{"compound": "Ta2W2S5Se3", "space_group": "Cm", "system": "+4.5% biaxial strain in the (100) plane, other dimensions held", "method": "RPBE", "DOS within ~0.4 eV of EF [states/eV per atom]": 0.390}
{"compound": "ordered TiSi0.625Ge0.375", "space_group": "#10", "system": "+3% uniaxial strain parallel to [001]", "method": "PBEsol", "DOS within ~0.4 eV of EF [states/eV per atom]": 0.573, "energy relative to the unstrained structure [meV/atom]": 6.115, "axial stress under uniaxial loading (tensile positive) [GPa]": 4.698}
{"compound": "ordered Hf0.5Ti0.5Ge", "space_group": "#59", "method": "WC", "DOS within ~0.4 eV of EF [states/eV per atom]": 0.476}
{"compound": "RbAgCuBr4", "space_group": "P42/mmc", "method": "r²SCAN", "DOS within ~0.4 eV of EF [states/eV per atom]": 0.192, "total-energy difference E − E(ordered I-4m2) [meV/atom]": 0.534}
{"compound": "In3Ag5O4", "space_group": "C2/m", "system": "on the lattice of In3Na5O4", "method": "TPSS", "DOS within ~0.4 eV of EF [states/eV per atom]": 0.263}
{"compound": "GeSiCSn", "space_group": "#8", "method": "r²SCAN", "DOS within ~0.4 eV of EF [states/eV per atom]": 0.160}
{"compound": "ordered Ta0.5Nb0.5Co3Al2", "space_group": "#25", "method": "PBE", "DOS within ~0.4 eV of EF [states/eV per atom]": 0.581, "spin polarization around the Fermi energy [%]": 27.57, "highest spin magnetic moment among all atomic sites [μ_B]": 0.756}
{"compound": "Sn6S", "space_group": "P-31c", "method": "r2SCAN+rVV10", "remark": "doubtful", "DOS within ~0.4 eV of EF [states/eV per atom]": 0.437}
{"compound": "Hf2Ta3O10", "space_group": "C2/m", "method": "LAK", "DOS within ~0.4 eV of EF [states/eV per atom]": 0.464}
{"compound": "NbTe2", "space_group": "#205", "method": "LDA", "DOS within ~0.4 eV of EF [states/eV per atom]": 1.321}
{"compound": "SnTe2", "space_group": "Fd-3m", "system": "+1.5% biaxial strain in the (001) plane", "method": "LDA", "DOS within ~0.4 eV of EF [states/eV per atom]": 0.642, "average in-plane stress (tensile positive) [GPa]": 0.431}
{"compound": "GeSSe", "space_group": "#156", "method": "LDA", "DOS within ~0.4 eV of EF [states/eV per atom]": 0.225}
{"compound": "NbW3Se8", "space_group": "#25", "system": "-2% uniaxial strain parallel to [100]", "method": "PBE+D3(BJ)", "DOS within ~0.4 eV of EF [states/eV per atom]": 0.276, "energy relative to the unstrained structure [meV/atom]": 4.959, "axial stress under uniaxial loading (tensile positive) [GPa]": -3.913}
{"compound": "Ti5Ge3", "space_group": "#193", "system": "+1% equibiaxial strain in (0001)", "method": "PBEsol", "DOS within ~0.4 eV of EF [states/eV per atom]": 0.729, "energy relative to the unstrained structure [meV/atom]": 2.735, "average in-plane stress (tensile positive) [GPa]": 3.595}
{"compound": "Co2PtNiGe8", "space_group": "#12", "method": "LDA", "DOS within ~0.4 eV of EF [states/eV per atom]": 0.343}
{"compound": "Mg5CuO6", "space_group": "#65", "system": "under an applied pressure of 5 GPa", "method": "PBEsol", "DOS within ~0.4 eV of EF [states/eV per atom]": 0.161, "spin polarization around the Fermi energy [%]": -16.07, "highest spin magnetic moment among all atomic sites [μ_B]": 0.306}
{"compound": "HfV3O8", "space_group": "#71", "method": "PBEsol", "DOS within ~0.4 eV of EF [states/eV per atom]": 0.471, "spin polarization around the Fermi energy [%]": 94.75, "highest spin magnetic moment among all atomic sites [μ_B]": 1.035}
{"compound": "ordered Zr0.125Ti0.875Si", "space_group": "#38", "system": "-2.4% equibiaxial strain in (100)", "method": "r2SCAN+rVV10", "DOS within ~0.4 eV of EF [states/eV per atom]": 0.528}
{"compound": "PdPtGeSi", "space_group": "#6", "method": "PBEsol", "DOS within ~0.4 eV of EF [states/eV per atom]": 0.264}
{"compound": "Ta5VN6", "space_group": "P-6", "system": "+0.5% uniaxial strain along [1-100]", "method": "r²SCAN", "DOS within ~0.4 eV of EF [states/eV per atom]": 0.155, "energy relative to the unstrained structure [meV/atom]": 0.337, "axial stress under uniaxial loading (tensile positive) [GPa]": 2.190}
{"compound": "VW4Si10", "space_group": "#139", "method": "PBEsol", "DOS within ~0.4 eV of EF [states/eV per atom]": 0.210}
{"compound": "VWS4", "space_group": "#164", "method": "LDA", "DOS within ~0.4 eV of EF [states/eV per atom]": 0.381, "spin polarization around the Fermi energy [%]": -3.45, "highest spin magnetic moment among all atomic sites [μ_B]": 0.209}
{"compound": "Ti3V3C4Si2", "space_group": "#156", "method": "r²SCAN", "DOS within ~0.4 eV of EF [states/eV per atom]": 0.428}
{"compound": "CsSb2Se6", "space_group": "#227", "system": "under an applied pressure of 4.5 GPa", "method": "r²SCAN", "DOS within ~0.4 eV of EF [states/eV per atom]": 0.409}
{"compound": "Zr5CuSn3", "space_group": "#193", "system": "-2% uniaxial strain parallel to [11-20]", "method": "PBEsol", "DOS within ~0.4 eV of EF [states/eV per atom]": 0.748, "energy relative to the unstrained structure [meV/atom]": 5.585, "axial stress under uniaxial loading (tensile positive) [GPa]": -4.185}
{"compound": "CrN", "space_group": "I4/mmm", "system": "-0.8% uniaxial strain along [110]", "measured": "unstrained CrN (NaCl type): ordered moment 2.4 μB (for Cr, low temperature, neutron diffraction)", "method": "PBE", "DOS within ~0.4 eV of EF [states/eV per atom]": 0.513, "highest spin magnetic moment among all atomic sites [μ_B]": 2.330, "energy relative to the unstrained structure [meV/atom]": 1.046, "axial stress under uniaxial loading (tensile positive) [GPa]": -4.362}
{"compound": "TaNbTe4", "space_group": "P-3m1", "method": "LDA", "DOS within ~0.4 eV of EF [states/eV per atom]": 0.582}
{"compound": "ordered NbW0.5Mo0.5S4", "space_group": "#25", "system": "-2% equibiaxial strain in (010)", "method": "r2SCAN+D3(BJ)", "DOS within ~0.4 eV of EF [states/eV per atom]": 0.414, "energy relative to the unstrained structure [meV/atom]": 13.12, "average in-plane stress (tensile positive) [GPa]": -5.760}
{"compound": "CoPd3Cu2Sn6", "space_group": "P-3m1", "system": "-2% uniaxial strain along [0001]", "method": "PBE", "remark": "doubtful: the average over energy may be far from the value at the Fermi level itself, and can even change the other way", "DOS within ~0.4 eV of EF [states/eV per atom]": 0.498}
{"compound": "Mo2RuCuAl8", "space_group": "#25", "system": "+1% equibiaxial strain in (001)", "method": "r²SCAN", "DOS within ~0.4 eV of EF [states/eV per atom]": 0.442, "energy relative to the unstrained structure [meV/atom]": 3.408, "average in-plane stress (tensile positive) [GPa]": 3.021}
{"compound": "Hf2Zr5N7", "space_group": "#12", "system": "-1.2% equibiaxial strain in (010)", "method": "PBE", "DOS within ~0.4 eV of EF [states/eV per atom]": 0.315, "energy relative to the unstrained structure [meV/atom]": 5.321, "average in-plane stress (tensile positive) [GPa]": -6.174}
{"compound": "Mn2AlB2 MAB phase", "system": "nonmagnetic calculation", "method": "LDA", "DOS within ~0.4 eV of EF [states/eV per atom]": 0.649}